At the HSE06@PBE level, a MgCd2Te3(11-20) slab [P3m1, no. 156] (9.3 Å thick film) shows an electron affinity of 3.59 eV.
According to HSE06+D3(BJ), a Be2BiI(11-20) slab [P3m1, no. 156] (6.2 Å thick film) (remark: doubtful: the cells may differ in a second way, such as a distortion that only some of them made, so their differences needn't come from the stated change) has an electron affinity of 3.83 eV.
At the DFT-PBEsol level, a GaAl2P2As(010) slab [Imm2, no. 44] (11.7 Å thick film) shows an electron affinity of 4.38 eV.
According to DFT-PBEsol, the (100) surface of TiO2(B) [C2/m] (11.7 Å film) has an electron affinity of 4.76 eV. As measured, TiO2 (phase not stated) has an electron affinity of 4.1 eV (from conduction band minimum versus vacuum).
At the HSE06@PBE level, the (0001) surface of hexagonal diamond Si [P63/mmc] (15.9 Å film, hydrogen-capped) shows an electron affinity of 3.58 eV.
According to DFT (r2SCAN), a film, in (001) orientation, of Ta3N5 (approximately 10 Å thick) has an electron affinity of 3.31 eV.
According to DFT (r2SCAN), an In2ScAlN4(010) slab [Cm, no. 8] (6.9 Å thick film) has an electron affinity of 3.54 eV.
At the DFT-PBE level, a Sc3AlN4(11-20) slab [R-3m, no. 166] (7.8 Å thick film) shows an electron affinity of 3.12 eV.
According to DFT-PBEsol, the (11-20) surface of Ga2NP [R3m] (7.0 Å film) has an electron affinity of 4.31 eV.
According to DFT-PBE, the (10-10) surface of ScInGa2O6 [P-3m1] (5.7 Å film) has an electron affinity of 4.44 eV.
At the r2SCAN+D3(BJ) level, a sheet of BiSbSeTe2 [P21/m] (1 layer) shows an electron affinity of 4.34 eV.
At the DFT (LDA) level, a rock-salt AlN(110) slab (5.7 Å thick film) shows an electron affinity of 3.99 eV. In experiments on AlN (wurtzite, P63mc), the electron affinity is 1.9 eV (298 K).
At the PBEsol+D3(BJ) level, a CdZn4Se5(100) slab [I-4m2, no. 119] (8.0 Å thick film) shows an electron affinity of 3.87 eV.
According to DFT-PBE, the (110) surface of ZnTe [F-43m] (8.7 Å film) has an electron affinity of 3.48 eV. Measurements on ZnTe (cubic, F-43m) find an electron affinity of 3.5 eV.
At the r2SCAN0 level, the (11-20) surface of ScAlO3 [R3c] (10.2 Å film) shows an electron affinity of 1.73 eV.
According to DFT (LDA), a ScNbCo2Sb2(11-20) slab [R3m, no. 160] (4.2 Å thick film) has an electron affinity of 4.12 eV.
At the DFT (r2SCAN) level, the (10-10) surface of wurtzite GaSb [P63mc] (3.8 Å film) shows an electron affinity of 3.68 eV. As measured, GaSb (F-43m) has an electron affinity of 4.06 eV (approximate value).
According to HSE06@PBE, a two-dimensional crystal of PbSnI4 [P2/m, no. 10] (1L) has an electron affinity of 3.51 eV.
At the PBE+D3(BJ) level, a two-dimensional crystal of CdI2-type SnSe2 (thickness of 2 layers) shows an electron affinity of 5.28 eV. Experimentally, SnSe2 (P-3m1) has an electron affinity of 5.18 eV (n-type).
According to DFT (r2SCAN), an InSb(001) slab [Pa-3, no. 205] (11.9 Å thick film) has an electron affinity of 4.17 eV. As measured, InSb (zincblende, F-43m) has an electron affinity of 4.59 eV (298 K).
At the DFT (LDA) level, a two-dimensional crystal of Bi4S3Te3 [C2/m, no. 12] (thickness of 2 layers) shows an electron affinity of 5.23 eV.
At the DFT-PBEsol level, the (0001) surface of α-quartz SiO2 [P3221] (9.1 Å film) shows an electron affinity of 4.75 eV. Measurements on SiO2 (amorphous) find an electron affinity of 0.9 eV (300 K, approximate).
According to HSEsol, a Ge3SSeTe(010) slab [Cm, no. 8] (10.0 Å thick film) has an electron affinity of 4.26 eV.
At the hybrid DFT (HSE06) level, a (0001) film of Lu2O3 (about 12 Å thick) shows an electron affinity of 2.28 eV.
At the PBE+D3(BJ) level, an InGaO3(0001) slab [R-3, no. 148] (4.7 Å thick film) shows an electron affinity of 3.94 eV.
According to DFT-PBEsol, a SrCdZnAs2(11-20) slab [P3m1, no. 156] (4.3 Å thick film) has an electron affinity of 3.27 eV.
At the WC level, a film, in (110) orientation, of GaN (ca. 8 Å thick, outermost gallium exchanged for aluminum) shows an electron affinity of 3.61 eV.
At the rev-vdW-DF2 level, the (100) surface of In3PAs2 [I-4m2] (8.5 Å film) shows an electron affinity of 4.12 eV.
At the DFT (LDA) level, a rutile HfO2(100) slab (12.0 Å thick film) shows an electron affinity of 4.06 eV. In the lab, HfO2 (phase not stated) shows an electron affinity of 2.7 eV.
According to r2SCAN+D3(BJ)-ATM, the (11-20) surface of Hg2ZnS2Se [P3m1] (6.2 Å film) has an electron affinity of 4.48 eV.
According to vdW-DF, a CdAl2SnSb4(010) slab [Cm, no. 8] (11.2 Å thick film) has an electron affinity of 4.17 eV.
According to hybrid DFT (HSE06), V substituting for Mo in a sheet of WMoS4 (under +2% of biaxial strain in its plane, 25% V) has an electron affinity of 5.70 eV.